Simulation summary

Within harmonic transition-state theory on rev-vdW-DF2, the reaction Ru(Me-amd)2(CO)2* → Ru(Me-amd)2(CO)* + CO* on Ru(0001) precovered with 15.7 Zn per nm² (1.59 nm² cell, Me-amd: N,N'-dimethylacetamidinate) (remark: this method missed its lab check on clean surfaces' barriers; may be too fast, as any rise to the separated fragments isn't counted) is found to have a log10 of the forward rate constant in s⁻¹ at 200 °C of -2.4, a log10 of the forward rate constant in s⁻¹ at 300 °C of -0.2, a log10 of the forward rate constant in s⁻¹ at 400 °C of 1.3 and a log₁₀ of the surface reaction probability per collision from the gas phase at 300 °C of -14.3.
Within RPBE//r²SCAN+rVV10, the reaction H2O → OH* + H* (dissociative adsorption) on bare RuO2(110) (1.18 nm² cell) (remark: not checked against measurements; its electronic state is in doubt; r2SCAN+rVV10's magnetism here may be an artefact) is found to have a pre-reaction adsorption energy, negative when bound of -0.67 eV and a reaction energy relative to the separated reactants of -0.70 eV.
gaseous AlF3(C2H4) (name: (ethylene)trifluoroaluminium) was studied in G0W0@ωB97X-D3(BJ)//ωB97X-D3(BJ) (remark: not checked against measurements), where its electron binding energy of occupied level 8, numbered downward from the highest with degenerate levels taken together equals 16.0 eV, its electron binding energy of occupied level 9, numbered downward from the highest with degenerate levels taken together equals 16.7 eV, its electron binding energy of occupied level 10, numbered downward from the highest with degenerate levels taken together equals 17.3 eV, its electron binding energy of occupied level 11, numbered downward from the highest with degenerate levels taken together equals 18.2 eV, its electron binding energy of occupied level 12, numbered downward from the highest with degenerate levels taken together equals 21.4 eV and its electron binding energy of occupied level 13, numbered downward from the highest with degenerate levels taken together equals 26.6 eV.
Within DFT (PBEsol), substitutional Re on the Ta site at the 1/2⟨111⟩ screw dislocation in Ta (Im3̄m) (slip vector 1/2⟨111⟩, line sense along ⟨111⟩, one defect per 8.5 Å of dislocation length) is found to have a Re nearest-neighbour distance in bulk of 2.78 angstrom and a Löwdin partial charge of Re in bulk material of 0.18 e.
the reactant complex of the gas-phase abstraction Ir(EtCp)(CO)2 + O → Ir(cyclo[C(CHCH3)CHCHCHCH])(CO)2 + OH (multiplicity = 3) was studied in PW6B95-D3(BJ)//ωB97X-D3(BJ) (remark: not checked against measurements), where its ΔH_298 with respect to the isolated reactants equals -58.2 kJ/mol.
Within ωB97M-V//ωB97X-D3(BJ), the encounter complex in the gas-phase protolytic reaction of Ta(CH₃)₃Cl₂ with CH₃CH₂OH yielding Ta(CH₃CH₂O)(CH₃)₃Cl and HCl (multiplicity: singlet) (remark: not checked against measurements) is found to have a ΔH_298 with respect to the isolated reactants of -37.6 kJ/mol.
Within r²SCAN on HSE06 geometries, the Li–Pt complex (Liᵢ–Pt_Si) in diamond cubic Si (charge 0, spin 1/2, about C1 symmetry, nucleus: Si with 3 Si at 2.35 to 2.38 Å, 1 Pt at 2.36 Å and 1 Li at 2.67 Å, 2.36 Å from the atom with the most spin) (remark: the ground state is unsure) is found to have a spin density integrated over the atom's Voronoi cell of 0.170 electrons.
Within ωB97M-V//r²SCAN+rVV10, HfCp(NMe2)3 adsorbed on hydroxylated β-Ga2O3(010), with 5.8 terminal OH and 5.8 bridging OH per nm² (molecular adsorption, coverage 0.73 nm⁻²) (remark: not checked against measurements; at best metastable, as a reacted form is lower in r2SCAN+rVV10) is found to have an energy of adsorption, negative when adsorption is favorable of -1.26 eV.